Compound  Symmetry  Theory  Remark  Maximum zone-center phonon frequency (no LO-TO splitting) [cm^-1]
monoclinic Y2MnFeO6  P2_1/c  r²SCAN+U  without LO-TO splitting  638
monoclinic Mg(VO)2(PO4)2  P2_1/c  r²SCAN+U  without LO-TO splitting  1157